First-principles data

We ran PET-OMat-S+D3(BJ) (machine-learned potential) on AlH3 (aluminum hydride) (Pnnm, no. 58) (under biaxial strain of -1.5% in the (010) plane) and found that its E_strain is 1.373 meV atom⁻¹ and its mean in-plane stress σ_∥ (positive = tensile) is -1.572 GPa.